When the recoil ejection of HF from the surface of α-cristobalite SiO2 (101) face, 4.9 single silanols per square nanometre, after adding 3.7 HF units per square nanometre (1.359 eV recoil of HF as a whole along the outward surface normal, no covalent bonds to the surface, F 0.45 Å below the highest atom, 1.63 nm² cell, 0 K, single trajectory) is calculated with r²SCAN molecular dynamics (remark: may be off, as the trajectory didn't conserve energy well), the gain in potential energy (at 14.8 fs) is 0.02 eV, the gain in potential energy (at 28.3 fs) is 0.08 eV, the gain in potential energy (at 43.3 fs) is 0.20 eV, the gain in potential energy (at 59.8 fs) is 0.34 eV, the gain in potential energy (at 79.3 fs) is 0.46 eV and the gain in potential energy (at 101.8 fs) is 0.58 eV.
When B substituting for Ni in amorphous Ni50Ta50 (site average) is calculated with DFT (r2SCAN) (remark: not checked against measurements; a learned potential made the glass; only 2 sites gave a value), the substitution energy (against bulk B and bulk Ni) is 0.13 eV.
We ran r²SCAN on HSE06 geometries on Ca on Zr's site next to a vacancy of O in monoclinic ZrO2 in P21/c (charge -1, spin 1/2, on the O site with 3 Zr at a mean 2.09 Å, about C1 symmetry, nucleus: Zr with 6 O at 2.04 to 2.26 Å, with the most spin) (remark: not checked against measurements) and found that its quadrupole coupling eQVzz/h of ⁹¹Zr is -49.5 MHz.
When a complex of a S-on-As substitution and a N-on-As substitution in gallium arsenide (GaAs) (charge 0, spin 1/2, about Cs symmetry, nucleus: Ga with 1 N at 2.05 Å and 3 As at 2.48 to 2.51 Å, 3.38 Å from the atom with the most spin) is calculated with hybrid DFT (HSE06) (remark: this charge is never the stable one; probably depends on the cell's size; the isotropic part lacks core polarization), the isotropic ⁶⁹Ga hyperfine coupling a is 305 MHz and the axial ⁶⁹Ga hyperfine coupling b (A∥ = a + 2b) is 6.27 MHz.
When O vacancy close to the Si(001)/HfO2 interface (6.5 Å into the amorphous HfO2 from interface 1, the upper (001) face of Si against HfO2, total charge +2, reaction: H in the O vacancy + H on a nearby anion → the vacancy + H2) is calculated with HISS (remark: one path at one site in one model; the end was held apart, and is no minimum; the H2 is bound to the site; a doubtful saddle; no saddle lies above both ends; not checked against measurements), the reverse barrier is 0.00 eV.
We ran rev-vdW-DF2 on the elementary step *SiCl3F → *SiCl3 + *F on the Ni/Si-terminated (010) facet of NiSi in the cell setting with b < a < c (remark: not checked against measurements) and found that its reaction energy (each species adsorbed separately) is -1.03 eV.
We ran CCSD(T)//ωB97X-D3(BJ) on the protonolysis channel of the gas-phase AlH(CH3)2 + (CH3)3CNH2 reaction leading to Al((CH3)3CNH)(CH3)2 + H2 and found that its reaction enthalpy at 298 K is -87.8 kJ/mol.
When wurtzite ZnO with Ca on 41.7% of the cation sites (stress-free, one quasi-random Zn28Ca20O48 cell, uniform polarization reversal through the layered hexagonal structure) is calculated with DFT (LDA) (remark: the same calculation in r2SCAN+rVV10 missed its lab check; real films switch at far lower fields), the intrinsic coercive field from the path's steepest slope (forward) is 4.8 MV/cm and the intrinsic coercive field from the path's steepest slope (backward) is 8.2 MV/cm.
When the gas-phase reaction Mo(N(CH3)2)4 + cyclo[NHSiH2NHSiH2] → Mo(cyclo[NSiH2NHSiH2])(N(CH3)2)3 + HN(CH3)2 (second reactant: a molecular model of a silazane ring of two Si; surface modeled: silicon nitride) is calculated with transition-state theory with Eckart tunneling on PW6B95-D3(BJ)//ωB97X-D3(BJ) (remark: not checked against measurements; a structure keeps a stray imaginary mode), the log10 of the rate constant in cm³ molecule⁻¹ s⁻¹ (100 °C, high-pressure limit) is -21.9, the log10 of the rate constant in cm³ molecule⁻¹ s⁻¹ (200 °C, high-pressure limit) is -20.6, the log10 of the rate constant in cm³ molecule⁻¹ s⁻¹ (300 °C, high-pressure limit) is -19.7 and the log10 of the rate constant in cm³ molecule⁻¹ s⁻¹ (400 °C, high-pressure limit) is -19.0.
When a complex of a Mg-on-Al substitution and a Ca-on-Al substitution in aluminum nitride (AlN) (charge +1, spin 3/2, about Cs symmetry, nucleus: Al with 4 N at 1.86 to 1.89 Å, 1.86 Å from the atom with the most spin, mean of 2 alike) is calculated with PBEsol on HSE06 geometries (remark: a state with opposed spins is lower; the ground state is unsure), the quadrupole coupling eQVzz/h of ²⁷Al is -3.13 MHz and the net spin on the atom (in its Voronoi cell) is 0.001 electrons.
When gaseous HfCl3(OAc) (name: (acetato)trichlorohafnium) is calculated with G0W0@ωB97X-D3(BJ)//ωB97X-D3(BJ) (remark: not checked against measurements), the binding energy of occupied level 1 (counted from the highest, with levels of like energy grouped) is 11.6 eV, the binding energy of occupied level 2 (counted from the highest, with levels of like energy grouped) is 12.0 eV, the binding energy of occupied level 3 (counted from the highest, with levels of like energy grouped) is 12.2 eV, the binding energy of occupied level 4 (counted from the highest, with levels of like energy grouped) is 12.3 eV, the binding energy of occupied level 5 (counted from the highest, with levels of like energy grouped) is 12.4 eV and the binding energy of occupied level 6 (counted from the highest, with levels of like energy grouped) is 12.5 eV.
We ran PW6B95-D3(BJ)//ωB97X-D3(BJ) on the protolytic elimination of HBr from BBr2Cl + HCl to form BBrCl2 in the gas phase (remark: the same calculation in ωB97M-V missed its lab check on activation energies) and found that its activation enthalpy at 298 K (from separated reactants, singlet path) is 79.6 kJ/mol.
We ran r²SCAN + defect scattering theory on a complex of a vacancy on the Ti sublattice and interstitial N in orthorhombic titanium silicide (TiSi) in Pnma (remark: not checked against measurements; only the initial slope, as a whole at.% may add far less) and found that its residual resistivity in the dilute limit (averaged over directions) is 120 μΩ cm per at.%, its residual resistivity in the dilute limit (along a) is 120 μΩ cm per at.%, its residual resistivity in the dilute limit (along b) is 113 μΩ cm per at.% and its residual resistivity in the dilute limit (along c) is 127 μΩ cm per at.%.
We ran hybrid DFT (HSE06) on B on P's site in InAlP2 in P-4m2 (with the pure elements as reservoirs) (remark: not checked against measurements) and found that its formation energy with Fermi level in mid gap is 3.35 eV, its most stable charge with Fermi level in mid gap is -2 e, its formation energy with Fermi level at valence band top (charge 0) is 4.10 eV, its formation energy with Fermi level at valence band top (charge -1) is 4.60 eV and its formation energy with Fermi level at valence band top (charge -2) is 5.61 eV.
We ran HISS on interstitial H near the interface of Hf0.5Zr0.5O2/SiO2 on Si(001) (1.7 Å into the amorphous SiO2 from interface 2, the first interface of SiO2 with Hf0.5Zr0.5O2, bonded to 1 O at charge +1, bonded to 2 Hf at charge -1) (remark: one site in one model; its depth differs with its charge; the same calculation in HSE06 missed its lab check) and found that its transition level above valence band of Si (+1/-1) is 0.70 eV.
We ran HISS on vacant N site near the boundary between non-crystalline Al2O3 and non-crystalline Si3N4 (3.1 Å into a-Si3N4 from interface 2, 3 Si neighbors (EF = E_VBM of a-Si3N4, μ set by N2 molecules)) (remark: one site in one model; not converged with the cell's size; not checked against measurements) and found that its formation energy (charge +1) is 0.85 eV.
When the band of the symmetric Hf-O stretch of O bonded to two Al and Hf (mixed with the skeletal bend at Al bonded to six O; bend of OH bonded to two Al and Hf; one mode per cell) at the reacting site before the step O-H* + (O)2HfCl2* → (O)3HfCl* + HCl (earlier: HfCl4 binds at O-H and loses Cl as HCl, then the grafted group loses Cl as HCl to another O-H) on (0001)-oriented α-Al2O3 with a hydroxylated surface (15.3 bridging OH sites/nm²) (lateral cell size 1.4 nm²) is calculated with r²SCAN+rVV10, the mean length of the stretching bonds is 1.903 Å, the Cartesian force constant between the bond's two atoms (along the bond) is 24.4 eV/Å² and the share of the named motion in the band is 31 %.
We ran ωB97X-D3(BJ) on the transition state of the gas-phase oxidative addition Mo(EtCp)2 + HCl → MoH(EtCp)2Cl (S = 1 pathway) and found that its magnitude of the imaginary frequency is 607 cm-1, its total Hirshfeld charge on the first reactant's atoms is 0.40 e and its net spin population on the first reactant's atoms is 1.85.
When an excess Co atom in non-crystalline Y2O3 (charge +1, Fermi level at the gap centre, ⟨lowest-energy site⟩ averaged over the simulation cells) is calculated with PBEsol on r²SCAN geometries (remark: not checked against measurements; a learned potential made the glass; the glass settled further in some cells), the solution energy (against bulk Co) is 1.32 eV and the solution energy (against a free Co atom) is -4.50 eV.
We ran harmonic transition-state theory on optB88-vdW//rev-vdW-DF2 on HCOOH(a) → HCOO(a) + H(a) on the Rh(211) surface with a preadsorbed chlorine density of 5.6 atoms/nm² (simulation cell of 1.07 nm² in the surface plane) (remark: the same calculation in rev-vdW-DF2 missed its lab check on clean surfaces' barriers) and found that its log10 of the forward rate constant in s⁻¹ (200 °C) is 8.0, its log10 of the forward rate constant in s⁻¹ (300 °C) is 8.9, its log10 of the forward rate constant in s⁻¹ (400 °C) is 9.5 and its log10 of the backward rate constant in s⁻¹ (300 °C, per site at unit coverages) is 7.9.
When the reaction Br(g) → Br(surface) on initially bare Si(111), with adatoms and rest atoms (2×2), after adsorbing 1.3 Br per nm² (1.53 nm² cell) is calculated with r²SCAN+rVV10 (remark: this method missed its lab check on metals), the mean reaction energy (from zero up to this coverage) is -3.60 eV.
When gaseous Ni(NH2NH)(dmap) (dmap: 1-dimethylamino-2-propoxide) is calculated with PW6B95-D3(BJ)//ωB97X-V, the energy of the triplet relative to the singlet is 21.7 kJ/mol.
We ran transition-state theory on PBEsol on a single bismuth adatom at the B-type step edge, with its triangular microfacet, on titanium (0001) (remark: the same calculation in r2SCAN+rVV10 missed its lab check on barriers; the program warned about an electronic state) and found that its rate per path of descending the step by a hop (25 °C) is 0.00017 s⁻¹, its rate per path of descending the step by a hop (100 °C) is 0.24 s⁻¹, its rate per path of descending the step by a hop (250 °C) is 940 s⁻¹ and its rate per path of descending the step by a hop (400 °C) is 92000 s⁻¹.
When Ta on Si's site at the Si core of the 30° Shockley partial in SiC in F-43m (Burgers vector 1/6⟨112⟩, line along ⟨110⟩, glide plane (111), core structure: glide set, with its core atoms paired along the line, one defect per 12.3 Å of line) is calculated with DFT (r2SCAN), the distance from Ta to its nearest atom (in the bulk, charge +1) is 2.02 Å and the Löwdin charge of Ta (in the bulk, charge +1) is 1.25 e.